DFT results

compound & space group & method & largest spin moment on one atom [μB] \\
\hline
Ba3Mn2O8 (barium hypomanganate) & No. 166 & DFT-r2SCAN & 1.681 \\